DFT results

- IrFe5 (#38), applied [100]–[001] shear of +0.75%: SOGGA11 (remark: doubtful: the cell isn't fully relaxed) net spin moment 0.01 μB per atom
- FeTa4Hf (#12): DFT-HSE06 net spin moment 0.18 μB per atom